- interstitial H in amorphous InGaZnO4 (cooled at 3 K/ps), 168-atom sample no. 6: HSE06 + transition-state theory with r²SCAN prefactors (remark: a learned potential made the glass; the activation energy is too high, to judge by measurements) defect diffusivity at 100 °C in charge state +1, as log10(D in cm²/s) -19.2, defect diffusivity at 200 °C in charge state +1, as log10(D in cm²/s) -15.4, defect diffusivity at 300 °C in charge state +1, as log10(D in cm²/s) -13.0, defect diffusivity at 400 °C in charge state +1, as log10(D in cm²/s) -11.3